PBEsol on r2SCAN geometries run on hexagonal Zr (#194), solute Cr atoms (remark: the same calculation in r2SCAN missed its lab check on differences between solutes) finished: equilibrium activation energy of diffusion by vacancies, from its most stable site = 2.97 eV
DFT-r2SCAN run on hexagonal Re (#194), solute Mn atoms (remark: this method missed its lab check on differences between solutes) finished: equilibrium activation energy of diffusion by vacancies, from its most stable site = 4.79 eV